B1 magnesium monoxide, V_O-Li_Mg pair, charge -1, atom: Mg with 5 O at 2.11 to 2.12 Å, 2.1 Å from the defect; r2SCAN ΔSCF (remark: such values missed their lab check, which had only other elements; the frozen core may make Mg's shifts 10 to 20% too large); E_B(Mg 2p) − E_B(Mg 2p, perfect crystal): -0.85 eV; Mg 2p initial-state CLS vs. defect-free bulk: -0.42 eV; final-state term of the Mg 2p CLS (referenced to the defect-free bulk): -0.43 eV